At the hybrid DFT (HSE06) level, Rh$_7$Mn$_6$CoLa$_2$O$_{24}$ (R$\bar{3}$) shows a maximum atomic magnetic moment μ$_{max}$ of 3.32 μ_B, a magnetisation μ$_{0M}$ of 0.00 T and a min(E$_{non}$-FM) − E$_{FM}$ of -12 meV per magnetic atom. According to DFT (r2SCAN), the barium yttrium selenide BaY$_2$Se$_4$ (Pnma) has a ΔH$_f$ of -2.3 eV/atom. At the DFT (r2SCAN) level, H-phase AlTi$_2$N shows an atomic volume of 13 Å³ per atom. According to DFT (r2SCAN), the (30$\bar{3}$1) face of Ba-Pd-Zn compound BaPd$_3$Zn$_2$ (P6/mmm) has a surface energy γ of 1.1 J m-2. According to HSE06+D3, CuHg2InSe4 (I-42m) has a theoretical minimum direct energy gap of 0.37 eV, a theoretical band gap with SOC of 0.27 eV, a crystal density of 7.19 g/cm³ and an energy above the convex hull of competing phases of 4 meV atom⁻¹. According to DFT (r2SCAN), the actinium iridium oxide Ac$_6$IrO$_{12}$ (R$\bar{3}$) (temperature: 300) (remark: without scattering by spins) has a phonon thermal conductivity κ$_{ph}$ in the direction where it is highest, from the Boltzmann equation with r2SCAN at room temperature of 3.75 W/mK, an average lattice thermal conductivity κ$_L$ at room temperature without isotope scattering (Boltzmann transport equation, r2SCAN) of 3.39 W/mK, a r2SCAN-BTE κ$_l$ ∥ a at room temperature of 3.21 W/mK, a BTE-calculated b-direction phonon thermal conductivity κ$_{ph}$ at room temperature in r2SCAN of 3.21 W/mK and a κ$_L$ along c at room temperature (r2SCAN-BTE) of 3.75 W/mK. At the DFT (r2SCAN) level, a neutral vacancy on the N sublattice (VN) in zirconium tantalum nitride ZrTaN (P4/nmm) (N-rich growth conditions) shows a formation energy E$_f$ of 3.7 eV. At the DFT (PBEsol) level, a dilute Yb solute in Hf3Zr2N4 (C2/m) shows a solution energy of Yb of -0.08 eV, a ΔH$_{sol}$(Yb) at saturation of -0.07 eV and a ΔV$_{rel}$(Yb) of 3.1 Å3. At the r2SCAN+rVV10 level, Ba$_3$H$_5$I (P$\bar{6}$m2) shows a net magnetization of 0.0 Bohr magnetons per atom. According to the study of adsorption in HSE06 (starting from r2SCAN+rVV10's structures), the (201) surface of Rb2Te3 (Pnma) has an energy of adsorption of CO from the Heyd–Scuseria–Ernzerhof (HSE06) functional of -0.10 eV. At the r2SCAN, against HSE06's band edges level, B on C's site in 24R-SiC (R3m) shows a donor level below the CBM of 2.23 eV, a depth ΔE of the deepest defect level from the closer of E$_c$ and E$_v$ of 0.94 eV, an acceptor ionisation energy (E$_A$ − E$_V$) of 0.94 eV, a defect capture barrier E$_b$ (classical) of 1.32 eV and a photon energy at the acceptor emission maximum of 1.33 eV. At the DFT (r2SCAN) level, the (010) face of In$_3$AsS$_3$ (Cm) (remark: perhaps lowered by a distortion) shows a surface energy γ of 0.5 J m-2. At the DFT (PBEsol) level, LuAP (LuAP) (compare: mixture) shows a GGA-PBEsol atomic volume of 9.90 Å³ per atom and a PBEsol formation energy of -3.382 eV/atom. According to TASK, arsenopyrite-type FeAsTe has a theoretical E$_g$ of 0.9 eV. According to DFT (r2SCAN), kagome SnCo has a crystal density of 8.61 g/cm³, an energy above the convex hull of competing phases of 56 meV atom⁻¹, an E$_{coh}$ of 3.90 eV/atom and a DOS at the Fermi level of 0.49 per eV per atom. At the DFT (r2SCAN) level, the Fe-Zn compound Fe$_3$Zn (Cmmm) (remark: the magnetic order is undecided) shows a maximum atomic magnetic moment μ$_{max}$ of 2.82 μ_B, a magnetisation μ$_{0M}$ of 0.00 T, a magnitude of the spin polarization at the Fermi level of 0.00 % and a min(E$_{non}$-FM) − E$_{FM}$ of -2 meV per magnetic atom. At the r2SCAN+rVV10 level, the Ba-Pd-Al compound Ba$_2$PdAl (R3m) shows an atomic volume of 38 Å³ per atom. According to HSE06+D3, the lead titanium tin oxide Pb$_{18}$TiSnO$_{22}$ (I4) has a theoretical band gap with SOC of 2.29 eV, a crystal density of 9.48 g/cm³ and an energy above the convex hull of competing phases of 18 meV atom⁻¹. At the DFT (r2SCAN) level, the hafnium zirconium nitride Hf$_2$ZrN$_2$ (R$\bar{3}$m) shows a crystal density of 11.26 g/cm³, an energy above the convex hull of competing phases of 2 meV atom⁻¹, an E$_{coh}$ of 7.25 eV/atom and a DOS at the Fermi level of 0.27 per eV per atom. According to DFT (LDA), a Co interstitial defect (Co$_\text{i}$) in vanadium gallium carbide V$_4$GaC$_3$ (P6$_3$/mmc) has a binding energy of a single interstitial Co atom of -1.82 eV, a partial atomic volume of a single added Co atom of 8.6 Å3 and a total magnetic moment of the cell with one extra Co atom relative to the pristine cell of 0.00 μ_B. At the B3LYP level, the lead bismuth zirconium oxide Pb$_7$BiZr$_8$O$_{24}$ (P1) shows a theoretical E$_g$ of 1.4 eV. At the DFT (r2SCAN) level, NaKSi$_2$O$_5$ (P2$_1$/c) shows a self-trapped hole level depth of 2.58 eV and an E$_{ST}$ (hole) of 1.16 eV. According to DFT (r2SCAN), the (11$\bar{2}$) face of Ti-V-Mo compound Ti$_3$VMo (C2/m) has a surface energy γ of 2.2 J m-2. According to r2SCANh, ordered CuAlTe$_{0.0625}$SeS$_{0.9375}$ (C2) has a theoretical band gap with SOC of 2.51 eV, a crystal density of 4.27 g/cm³ and an energy above the convex hull of competing phases of 13 meV atom⁻¹. According to DFT (r2SCAN), a neutral In vacancy in InSn2I5 (I4/mcm) (In-rich) has a formation energy E$_f$ of 1.6 eV. According to G0W0@HSE06, ZrAg$_2$TeO$_6$ (R$\bar{3}$) (start: HSE06) has a lowest direct HSE06+G0W0 bandgap of 4.36 eV and an excess of the smallest direct quasiparticle bandgap over the fundamental one in one-shot GW from HSE06 of 0.11 eV. At the hybrid DFT (HSE06) level, ordered Sr$_{0.125}$Ca$_{0.875}$Ge$_2$O$_5$ (C2) shows an atomic volume of 12 Å³ per atom. At the r2SCAN, against HSE06's band edges level, Be-site Cu (CuBe) in ZnBeSi$_2$As$_4$ (I$\bar{4}$) shows an acceptor ionisation energy (E$_A$ − E$_V$) of 0.22 eV, a depth ΔE of the deepest defect level from the closer of E$_c$ and E$_v$ of 0.22 eV, a defect luminescence band maximum of 1.48 eV and a defect capture barrier E$_b$ (classical) of 8.96 eV. At the DFT (r2SCAN) level, L12 Pt$_3$Ni (Pm$\bar{3}$m) shows a crystal density of 18.73 g/cm³, an energy above the convex hull of competing phases of 13 meV atom⁻¹, an E$_{coh}$ of 5.51 eV/atom and a DOS at the Fermi level of 1.30 per eV per atom. At the r2SCAN+rVV10 level, Sn$_7$Hg$_8$CuAg$_{16}$Se$_8$S$_{24}$ (Cm) shows a shear modulus of 11 GPa and a modulus of elasticity of 31 GPa. According to DFT (r2SCAN), TaZr$_3$C$_2$N$_2$ (R$\bar{3}$m) has a ΔH$_f$ of -1.4 eV/atom. At the r2SCAN+rVV10 level, Ca3AsN (Pnma) shows a shear modulus of 50 GPa and a modulus of elasticity of 121 GPa.